DFT results

La2Pt4AgGa3 in P-4m2 / hybrid DFT (HSE06) / calculated VBM–CBM gap 0.0 eV
(1 1 0)-oriented CaYPt2 surface in P4/mmm, slab thickness = 9.8 Å / hybrid DFT (HSE06) / work function Φ 3.1 eV
InAl4AsPSb3 in Cm / DFT-PBEsol / ΔEf -0.2 eV per atom
ordered MgIn0.8Ga0.2 in P4/mmm, Pb on the In site (PbIn) (site 2 of 2), substitution level 1/16 / DFT (LDA) (remark: doubtful) / density of states within about 0.4 eV of the Fermi energy 0.370 states/eV per atom